DFT results

crystal, system, method, remark, segregation energy relative to a substitutional site in bulk NiAl (negative = favorable segregation) [eV]
Zr substituting for Ni at the Σ5 (310)[001] symmetric tilt grain boundary in NiAl with the CsCl structure, "substituting for Ni 0.7 Å from the boundary plane, one solute atom per 0.78 nm²", DFT-r2SCAN, not checked against measurements, -2.49